Simulation summary

When Sr$_{3}$AsCl$_{3}$ (Pm-3m) is calculated with PBEsol, the lowest optical phonon frequency at Γ (imaginary shown as negative) is 59.57 cm^-1, the average high-frequency dielectric constant is 4.544, the isotropically averaged refractive index n(λ → ∞) is 2.132 and the optical birefringence (extraordinary minus ordinary) is 0.000. We ran r²SCAN on Bi$_{2}$Te$_{3}$ (R-3c) and found that its lowest optical phonon frequency at Γ (imaginary shown as negative) is 14.31 cm^-1.